[DFT-r2SCAN] YScSe3 [Pnma]: electronic permittivity by r2SCAN = 8.46
[AMSET (on r2SCAN's bands)] scheelite-type yttrium orthovanadate [I41/a]: mobility of electrons in the photodiode = 4.8 cm²/(V s), mobility of holes in the photodiode = 5.6 cm²/(V s)
[DFT-r2SCAN] La2ReO5 [I4/m]: calculated band gap = 1.3 eV
[Boltzmann equation in PET-MAD, on a structure that the potential relaxed and DFT didn't, with Be's mass set to 65.4] ZnBeO2 [I-42d], temperature: 300, mass of: Be, mass: 65.4: mean lattice thermal conductivity at 300 K by the Boltzmann equation in a learned potential, with one element's mass changed = 26.02 W/(m K), lattice thermal conductivity in its best direction at 300 K by the Boltzmann equation in a learned potential, with one element's mass changed = 27.83 W/(m K), lattice thermal conductivity in its worst direction at 300 K by the Boltzmann equation in a learned potential, with one element's mass changed = 22.40 W/(m K), ratio of the best direction's lattice thermal conductivity to the worst's at 300 K by the Boltzmann equation in a learned potential, with one element's mass changed = 1.24, mean lattice thermal conductivity with one isotope of each element at 300 K by the Boltzmann equation in a learned potential, with one element's mass changed = 27.23 W/(m K), mean width of the phonons, as a share of their frequency, at 300 K by the Boltzmann equation in a learned potential, with one element's mass changed = 1.23 %